compound  symmetry  case  theory  remark  result  expt.
Ti10ZnSb5  C2  neutral Sb vacancy (next to 10 Ti), 32-atom cell  LDA  doubtful: the average over energy may be far from the value at the Fermi level itself, and can even change the other way  density of states within about 0.4 eV of the Fermi level 1.075 states/eV per atom  -
Co2Ni(001) slab  I4_1/amd  10.3-Å-thick slab  r2SCAN+rVV10  doubtful: it includes the strain energy of another functional's geometry  surface energy 2.82 J/m²  -
Hf2Zr2MoC5  R3m  neutral C vacancy (V_C) (site 1 of 5), 30-atom supercell  r2SCAN+SOC  -  density of states within about 0.4 eV of the Fermi level 0.254 states/eV per atom  -
brownmillerite-type dicalcium aluminate  -  Ca-site Sb (Sb_Ca), 1 in every 8 substituted  PBEsol  doubtful: the result may have an error that comes from the set-up or the analysis  largest spin moment on one atom 0.155 μB  -
bismuth orthoborate(001) slab  P2_1/c  7.9-Å-thick slab  MACE-MPA-0+D3(BJ) (machine-learned potential)  -  surface energy 0.71 J/m²  -
Ti3Ir2Ge3  P-62m  -  r2SCAN+SOC  doubtful: the average over energy may be far from the value at the Fermi level itself, and can even change the other way  density of states within about 0.4 eV of the Fermi level 0.582 states/eV per atom  -
Ca2NbPt3Ge4  C222  In substituting for Ge (site 3 of 3), 1 in 12  PET-OMat-S (machine-learned potential)  -  substitution energy 1.25 eV  -
hafnium trisulfide  P2_1/m  Hf-site Bi (Bi_Hf), 1 in every 8 substituted  rVV10  -  net spin moment of the cell 0.996 μB; largest spin moment on one atom 0.111 μB  -
Heusler ScPd2Al(110) slab  Fm-3m  6.7-Å-thick slab  vdW-DF-cx  -  density of states within about 0.2 eV of the Fermi level 0.675 states/eV per atom  -
bismuth tantalate(010) slab  Cm  7.9-Å-thick slab  HSE06  -  mean distance to the nearest neighbour 1.932 Å; distance between the film's outermost nuclei 6.474 Å; shortest distance between two atoms 1.806 Å  -
CdSn3Zn2O6  Pm  -  r2SCAN+D3(BJ)  doubtful: a label or description may not fit the structure that was computed  lattice constant a 6.475 Å; lattice constant b 3.357 Å; lattice constant c 9.412 Å  -
RbPS3(110) slab  Immm  5.4-Å-thick slab  PBEsol  -  ionization potential 5.28 eV  -
La3Ir2  R-3  La-site Y (Y_La) (14-fold site), 1 in every 18 substituted  PBEsol  -  lattice constant a 8.798 Å; lattice constant c 17.10 Å; mean distance from the doped site to its 14 nearest neighbours 3.258 Å; change in volume per atom -0.224 %  -
TiTa2NbC4(100) slab  I-4m2  11.0-Å-thick slab  mBEEF  -  work function 3.65 eV  -
hafnium oxide(110) slab  C2/m  8.9-Å-thick slab  r²SCAN  -  electron affinity 2.32 eV  HfO2 (phase not stated): electron affinity = 2.7 eV
Rb4CuSi2O7  P-1  O-site S (S_O) (site 3 of 4), 1 in every 14 substituted  LDA  -  net spin moment of the cell 0.000 μB; largest spin moment on one atom 0.000 μB  -
Sr2ZnNAs(100) slab  P2_1/m  13.0-Å-thick slab  PBEsol  -  surface energy 0.62 J/m²  -
IrRh4(10-11) slab  R-3m  9.3-Å-thick slab  N12  -  work function 4.63 eV  -
Zr2Pd9Zn  P4/mmm  Pd-site Li (Li_Pd) (site 4 of 4), 1 in every 36 substituted  r²SCAN  -  density of states within about 0.4 eV of the Fermi level 0.394 states/eV per atom  -
zinc silicate phase II  -  Si-site Rh (Rh_Si), 1 in every 6 substituted  r²SCAN  -  net spin moment of the cell 1 μB; largest spin moment on one atom 0.502 μB  -
Nb8Ge  Fmmm  neutral Nb vacancy (V_Nb) (next to 1 Ge and 13 Nb), 36-atom supercell  HSE06  -  density of states within about 0.4 eV of the Fermi level 0.769 states/eV per atom  -
ordered In0.25Ga0.25Al0.5N  Pm  neutral N vacancy (V_N) (site 1 of 8), supercell size: 32 atoms, reference: pure elements  MACE-MPA-0 (machine-learned potential)  -  formation energy 3.88 eV  -
K3Ta2PbO9  P-3m1  neutral K vacancy (site 1 of 2), 30-atom cell  HSE06  -  density of states within about 0.4 eV of the Fermi level 0.449 states/eV per atom  -
ordered TiCl1.5Br1.5  P-62m  neutral Ti vacancy (V_Ti), supercell size: 24 atoms, reference: pure elements  PET-OMat-S+D3(BJ) (machine-learned potential)  -  formation energy 2.69 eV  -
MnAu3Al2  C2/m  Mn-site Re (Re_Mn), 1 in every 6 substituted  PBEsol  not the ground state  density of states within about 0.4 eV of the Fermi level 0.377 states/eV per atom; spin polarisation near the Fermi level -7.79 %; net spin moment of the cell 19.85 μB; largest spin moment on one atom 3.835 μB  -
Sc5Ag4Zn  P4/mmm  -  PET-OMAD-S (machine-learned potential)  -  formation energy -0.32 eV per atom  -
Cu6BiAsS8  F-43m  -  LDA  -  density of states within about 0.4 eV of the Fermi level 0.527 states/eV per atom  -
IrPdNi4Ge4Si2  I4mm  -  MACE-MPA-0 (machine-learned potential)  -  shear modulus (Hill average) 37.57 GPa; Young's modulus (Hill average) 102.5 GPa; highest zone-centre vibration of the computed cell 295.2 cm⁻¹; energy of mixing from PdNi2Ge2Si and IrNi2Ge2Si in the P4mm structure -2.434 meV/atom; Poisson's ratio (Hill average) 0.364; longitudinal speed of sound in a polycrystal 4.500 km/s  -
Sc2NiIn  P4/mmm  -  HSEsol  -  density of states within about 0.4 eV of the Fermi level 0.420 states/eV per atom  -
Li3Ag2O4  C2/m  -  PBEsol  -  density 5.074 g/cm³; mean distance to the nearest neighbour 1.958 Å; lattice constant a 10.39 Å; lattice constant b 3.008 Å; lattice constant c 7.267 Å; β of the conventional cell 120.0 °  -
InGa3Al2As6(100) slab  C2  6.1-Å-thick slab  HISS+SOC  -  theoretical band gap 1.11 eV  -
Li8TeSe3O16  P2  neutral Li vacancy (V_Li) (site 5 of 5), 28-atom supercell  LDA  -  net spin moment of the cell 1 μB  -